Simulation summary

crystal & space group & system & functional & remark & result \\
\hline
gaseous SiH2(NiPr2) & - & name: (diisopropylamido)dihydridosilicon & binary-encounter-Bethe (BEB) theory on G0W0 levels//ωB97X-D3(BJ) & not checked against measurements & electron-impact TICS at 50 eV 23.3 Å²; electron-impact TICS at 70 eV 24.4 Å²; electron-impact TICS at 100 eV 23.4 Å²; electron-impact TICS at 200 eV 18.2 Å²; electron-impact TICS at 500 eV 10.5 Å²; electron-impact TICS at 1000 eV 6.32 Å² \\
indium gallium oxide (amorphous, 2 In per 1 Ga) & - & O atom (bonded to 3 Ga; 2.50 Å from the defect) at an O vacancy holding one H (charge -1; as H on metal; the missing O was bonded to 2 In and 1 Ga; nearest metals Ga at 1.6 Å, In at 1.9 Å, In at 2.4 Å, In at 3.1 Å and Ga at 3.1 Å) & HSE06 on r2SCAN geometries & such values missed their lab check; a learned potential made the glass; metals trap two of the electrons, and in HSE06 such forms are almost never as stable as charge +1 & oxygen-17 quadrupolar coupling C_Q 5.78 MHz \\
HfZrO4 & Cmmm & Ag_Hf & HSE & - & nearest-neighbour Ag–O distance, charge state +1 2.01 Å; Δr(Ag) from the lattice site, q = +1 0.00 Å; nearest-neighbour Ag–O distance, charge state 0 2.02 Å; Δr(Ag) from the lattice site, q = 0 0.00 Å; nearest-neighbour Ag–O distance, charge state -1 2.13 Å; Δr(Ag) from the lattice site, q = -1 0.00 Å \\
encounter complex of IrH(PF3)3 and CH3CH2I en route to the oxidative-addition product IrH(C2H5)I(PF3)3 in the gas phase & - & S = 0 & ωB97M-V//ωB97X-D3(BJ) & not checked against measurements & ΔH(298 K) relative to separated reactants -79.9 kJ mol⁻¹ \\
C & Fd-3m & Sn_C–C_i, charge -2, Cs symmetry, local vibrational mode: the 5th highest of 6 found about its light atoms, mostly of atoms other than the defect's C & r²SCAN & the defect has a further local mode, which wasn't calculated & harmonic vibrational frequency shift on substituting ¹³C for the defect's ¹²C -1.4 cm⁻¹ \\
α-cristobalite SiO2(101) with 4.9 single silanols per nm² & - & reaction O-Sn(NMe2)3* + H2O2 → O-Sn(NMe2)2(OOH)* + HNMe2 (co-reactant's ligand exchange; following O-H* + Sn(NMe2)4 → O-Sn(NMe2)3* + HNMe2; the grafted Sn is bonded to one O of the surface), 1.63 nm² cell & RPBE//r2SCAN+rVV10 & not checked against measurements & reactant E_ad (negative for exothermic adsorption) -0.34 eV; energy of reaction ΔE_r (reactants and products both separated) -0.55 eV; E(separated products) − E(separated reactants) at the best site found -0.66 eV; reaction energy from isolated reactants to adsorbed products (before desorption) -0.44 eV; ΔE_des (gaseous product) -0.12 eV \\
interstitial Mo in amorphous Y2O3 & - & q = +6, midgap Fermi level, mean over the most stable site in each supercell & r2SCAN+rVV10 on r2SCAN geometries & not checked against measurements; a learned potential made the glass; the glass settled further in some cells & formation energy in the Mo-rich limit (bulk Mo reference) 2.22 eV; E_sol (ref. free Mo atom) -3.76 eV \\
interstitial H near the interface of HfSiO4 on Si(001) & - & 0.2 Å into the amorphous HfSiO4 from interface 1, the upper (001) face of Si against HfSiO4, bonded to 1 Hf + 1 Si at charge +1, bonded to 1 Si at charge -1 & r²SCAN & one site in one model; shallow levels aren't counted; includes a wider rearrangement of the stack & stable charge state throughout the Si band gap 1 e \\
MgO & - & Al_Mg–N_O, charge 0, atom: Al with 1 N at 1.90 Å and 5 O at 2.02 to 2.06 Å, part of the defect & PBEsol ΔSCF on r2SCAN geometries & such values missed their lab check, which had only other elements & Al 2p XPS chemical shift vs. Al on the Mg site (q = +1) -0.92 eV \\
thermal ALD of Ni2Si on Ni-terminated δ-Ni2Si(100) (axes b < a < c) from Ni(EtCp)2, then SiH2I2 & - & doses: 10 Pa for 2 s then 100 Pa for 10 s, with 5 s purges & a mean-field microkinetic model on RPBE//rev-vdW-DF2 (worse than guessing on published processes) & this model missed its lab check; growth from the precursor alone may be false; the model has no sink for the precursor's carbon, so any that stays limits growth; some by-products' volatility is assumed; saturation is unsure, as dense layers rebuild the surface; no growth of Ni2Si; that may be false, as this functional puts deposition too far uphill & net Ni atom uptake per ALD cycle at 400 °C 0.00 atoms/nm²; net Si atom uptake per ALD cycle at 400 °C 0.00 atoms/nm² \\
AlH2(EtCp) adsorbed on Al-terminated NiAl(100) & - & - & detailed balance with unit sticking on optB88-vdW//rev-vdW-DF2 & the same calculation in rev-vdW-DF2 missed its lab check on binding energies; an adsorbate's ring lies on the surface, and has nearly left its metal & log10 of the thermal desorption rate constant k_des in s⁻¹ at 200 °C -17.0; log10 of the thermal desorption rate constant k_des in s⁻¹ at 300 °C -10.4; log10 of the thermal desorption rate constant k_des in s⁻¹ at 400 °C -5.8 \\
the reaction N2H4* → 2 NH2* on Ru(0001) precovered with 1.3 dmbd per nm² & - & 1.59 nm² cell, dmbd: 2,3-dimethylbutadiene & r2SCAN+rVV10//rev-vdW-DF2 & the same calculation in rev-vdW-DF2 missed its lab check on clean surfaces' barriers & activation energy (E_a) relative to the adsorbed reactant state 0.47 eV; E_TS − E(separately adsorbed products) 2.24 eV \\
gaseous TeCl(SMe) & - & name: chloro(methanethiolato)tellurium & G0W0@ωB97X-D3(BJ)//ωB97X-D3(BJ) & not checked against measurements & binding energy of the occupied level numbered 2 from the HOMO, degenerate sets counted once 9.8 eV; binding energy of the occupied level numbered 3 from the HOMO, degenerate sets counted once 10.8 eV; binding energy of the occupied level numbered 4 from the HOMO, degenerate sets counted once 11.9 eV; binding energy of the occupied level numbered 5 from the HOMO, degenerate sets counted once 12.2 eV; binding energy of the occupied level numbered 6 from the HOMO, degenerate sets counted once 12.8 eV; binding energy of the occupied level numbered 7 from the HOMO, degenerate sets counted once 13.7 eV \\
CuAu-ordered GaAlAs2 & P-4m2 & Ba on Al's site, an ordered alloy, in the growth that favours it most, with chemical potentials relative to the elements of -2.64 eV for Ba and -1.1 eV for Al & r2SCAN with HSE06 band edges & not converged with the cell's size; not checked against measurements & defect formation energy of the -1 charge state for E_F at the valence band edge 4.38 eV; E_form (E_F at midgap) 3.46 eV \\
bare tetragonal SrTiO3(001), SrO-ended & - & ordered monolayer of the alcohol C4H10O (R-OH → RO* + H*, R = butyl, H* on a surface anion), molecules packed at 3.3 per nm², 1 to a cell & optB88-vdW on rev-vdW-DF2 geometries & this kind of calculation missed its lab check; such changes were mostly too negative & surface-dipole contribution to the work function change on coating (vacuum-level step, no band bending) 1.17 eV \\
a-In–Ga–Zn–O with cation ratio In:Ga:Zn = 1:4:1 & - & In atom (bonded to 5 O; to 6 O without the defect; 2.52 Å from the defect) at an O vacancy holding one H (charge +1; as H on metal; the missing O was bonded to 1 In and 2 Ga; nearest metals Ga at 2.1 Å, In at 2.5 Å, Ga at 2.6 Å, Ga at 3.2 Å and Ga at 3.4 Å) & r²SCAN & not checked against measurements; a learned potential made the glass; without the cell's charged background, about 0.2 eV higher per unit of positive charge; with the core hole its sign may differ & In 1s XPS binding energy shift (initial-state approximation) referenced to the mean of all In sites in the defect-free film 0.21 eV; In 1s binding energy shift in the initial-state approximation, relative to the same atom without the defect 0.24 eV \\
O adatom on CO-precovered, Al-terminated RuAl(100) (11.2 CO per nm²) & - & slab cell with a surface area of 1.07 nm² & rev-vdW-DF2 & the layer rearranges into a higher form than its reference, and a lower one may exist & q_Bader(ads) -1.48 e; Δφ on adsorption -0.04 eV; highest adsorbate normal-mode frequency (harmonic approximation) 510 cm⁻¹ \\
clean (-111) surface of monoclinic HfO2 & - & one impact of a neutral 35 eV Ar atom, θ = 0°, aim point 0.1 Å from the topmost Hf atom, impact parameters 1.69 Å to O at the top and 0.10 Å to Hf at 0.9 Å below the top, T = 0 K, at peak force on the projectile & r2SCAN molecular dynamics & the total energy wasn't well conserved; one trajectory, not a mean & projectile kinetic energy 2.29 eV \\
2×1-reconstructed Ge(001), otherwise H-terminated & - & reaction SiH3Cl(g) → SiH2Cl* + H* (dissociative adsorption; SiH2Cl goes to the Ge atom and H to the Sn atom) at the two atoms of one dimer (bare Ge and bare Sn), in-plane supercell area 2.56 nm² & transition-state theory on rev-vdW-DF2//r2SCAN+rVV10 & r2SCAN+rVV10 missed its lab check on barriers & log10 of the reaction rate per free site in s⁻¹ from the gas at 1 Torr and 300 °C -3.5; log10 of the reaction rate per free site in s⁻¹ from the gas at 1 Torr and 400 °C -2.7; log10 of the reaction rate per free site in s⁻¹ from the gas at 1 Torr and 500 °C -2.1; common logarithm of the rate constant in s⁻¹ for the adsorbed reactant to cross the barrier at 300 °C 3.5; common logarithm of the rate constant in s⁻¹ for the adsorbed reactant to cross the barrier at 400 °C 4.7; common logarithm of the rate constant in s⁻¹ for the adsorbed reactant to cross the barrier at 500 °C 5.6 \\
rhombohedral Bi2Se3 & - & Ca_Bi, Δμ_i = 0 for all elements, relative to the elemental phases & HSE & not checked against measurements & E_form (E_F at midgap) -3.12 eV; favoured charge state with the Fermi energy at the middle of the band gap -1 e; defect formation energy of the -1 charge state for E_F at the valence band edge -2.71 eV \\
a-In–Ga–Zn–O with cation ratio In:Ga:Zn = 2:1:1 & - & In atom (neighbours O at 2.08, 2.10, 2.12 and 2.14 Å; nearest metal Ga at 2.99 Å; 1.84 Å from the defect) at an O vacancy with one H 3.4 Å away (charge 0; as H on metal; the missing O was bonded to 3 In and 1 Zn; the metals nearest to the vacant site are Ga at 1.7 Å, In at 1.8 Å, In at 2.3 Å, Zn at 2.9 Å and In at 3.6 Å) & LAK on r2SCAN geometries & not checked against measurements; a learned potential made the glass; the isotropic part lacks core polarization; this form is never the stable one in HSE06 & isotropic ¹¹⁵In HFCC 451 MHz; ¹¹⁵In HFCC (smallest-magnitude principal component) 423 MHz; ¹¹⁵In hyperfine interaction along the principal axis of second-strongest coupling 426 MHz; principal value of A(¹¹⁵In) with the largest magnitude 504 MHz \\
gallium zinc oxide (amorphous, 1 Ga per 5 Zn) & - & O atom (neighbours Zn at 1.87 Å (which has 4 O), Ga at 1.87 Å (3 O), Zn at 1.91 Å (4 O); 2.42 Å from the defect) at an O vacancy (charge 0; the missing O was bonded to 1 Ga and 3 Zn; nearest metals Ga at 1.5 Å, Zn at 1.6 Å, Zn at 2.7 Å, Zn at 2.8 Å and Zn at 3.1 Å) & LAK ΔSCF on r2SCAN geometries & not checked against measurements; a learned potential made the glass & XPS chemical shift ΔE_b of the O 1s level relative to its mean in the defect-free film -0.31 eV \\
H interstitial near where Al2SiO5 meets the (0001) face of GaN & - & 2.4 Å into the GaN from interface 2, the N face, (000-1), of GaN against Al2SiO5, bonded to 1 Ga + 1 N at charge +1, bonded to 2 Ga at charge -1 & HSE & one site in one model; shallow levels aren't counted & charge state with the lowest formation energy at every Fermi level in the GaN gap 1 e \\
4H-SiC & - & V_Si–F_i, 4H, q = -2, Cs symmetry & r²SCAN & - & F–C bond length at the defect 1.425 Å; net spin magnetic moment 1 μB \\
Zn2SnO4 (P4122) containing 7.7×10²⁰ cm⁻³ substitutional Hf on Zn sites (3.12% site fraction) & - & r2SCAN cell dimensions of the dopant-free crystal, periodic neutral dopants on 6-coordinate sites with O ligands, spin-orbit effects excluded & LAK on r2SCAN geometries & the same calculation in HSE06 missed its lab check & Fermi level position above the VBM 3.575 eV; optical band gap widening 1.304 eV; electron optical mass 0.474 mₑ; unscreened Drude plasma energy 2.12 eV \\
CHCHCHC adsorbed on Ru/Si-terminated CsCl-type RuSi(110) precovered with 14.4 Si per nm² & - & 0.97 nm² cell & rev-vdW-DF2 & the surface itself rearranges & q_Bader(ads) -2.11 e; Δφ on adsorption -0.21 eV; highest adsorbate normal-mode frequency (harmonic approximation) 3112 cm⁻¹ \\
gallium zinc oxide (amorphous, 5 Ga per 1 Zn) & - & O atom (bonded to 2 Ga and 1 Zn; to 3 Ga and 1 Zn without the defect; 3.12 Å from the defect) at interstitial H (charge +1; as a hydroxyl; nearest metals Ga at 2.4 Å, Ga at 2.5 Å, Ga at 2.7 Å, Ga at 3.1 Å and Ga at 3.4 Å) & HSE06 on r2SCAN geometries & such values missed their lab check; a learned potential made the glass; includes a lasting rearrangement of the glass & oxygen-17 quadrupolar coupling C_Q 5.21 MHz \\
reaction CoCp(CO)2* → Co(cyclo[CCHCHCHCH])(CO)2* + H* on Si-terminated CoSi2(111) precovered with 8.1 Cl per nm² & - & slab cell with a surface area of 1.49 nm² & rev-vdW-DF2 & the surface itself rearranges; the layer rearranges into a higher form than its reference, and a lower one may exist & C–H distance in the transition state, breaking bond 1.30 Å; magnitude of the TS imaginary frequency with the slab atoms held fixed 540 cm⁻¹; Bader charge on the adsorbate in the transition state (net) -0.14 e; ZPE difference between transition state and initial state -0.15 eV \\
gallium zinc oxide (amorphous, 2 Ga per 1 Zn) & - & O atom (bonded to 3 Ga at 1.87 to 1.93 Å) (the lower in coupling of 2 such), defect-free, melt-quenched sample 6 & LAK on r2SCAN geometries & such values missed their lab check; a learned potential made the glass & oxygen-17 quadrupolar coupling C_Q 5.50 MHz \\
supported Mo_2 cluster on bare InP(110) & - & putative ground state, reactive adsorption included & HSE06+D3(BJ)//r2SCAN+rVV10 & the same calculation in r2SCAN+rVV10 missed its lab check; an atom lies within the surface; the lowest form lies wholly beneath the top layer; it reacts with the surface, and a lower structure may well be missing & energy released per atom when isolated adatoms aggregate into the cluster (positive if exothermic) 0.54 eV; per-atom atomization energy of the supported cluster, to free atoms and the bare surface 4.28 eV \\
clean TiN(100) & - & surface Ti atom (bonded to 5 N, and to Al of the adsorbate; 0.1 Å below the adsorbate-free surface's top heavy atom) beside the adsorbed product of the step AlMe3 → AlMe2* + Me*, 0.86 nm⁻² coverage & PBEsol ΔSCF on r2SCAN+rVV10 geometries & its lab check passed, but had no case like this; the program warned about the relaxation's electronic state; its calibration, in a metal, may not carry over; the product may have lower forms & Ti 2p3/2 binding energy (referenced to the Fermi level, calibrated to one measured line) 454.62 eV \\
(Sr, W)-codoped t-Hf0.5Zr0.5O2 (P42/nmc) with dopants on 6.25% and 6.25% of cation sites, respectively & - & zero stress, one Hf14Zr14Sr2W2O64 special quasirandom structure (SQS) & r²SCAN & not checked against measurements; the tetragonal cell is distorted, and is tetragonal only on average & shortest edge length of the pseudo-cubic unit cell 5.104 Å; b_pc (a_pc ≤ b_pc ≤ c_pc) 5.116 Å; longest pseudocubic lattice constant 5.310 Å \\